Calculated properties

rev-vdW-DF2 predicts that GeSb2SeTe3 (Cm) (-1% biaxial strain in the (010) plane) has a strain energy per atom of 1.386 meV/atom and an avg. in-plane stress (+ = tension) of -0.739 GPa.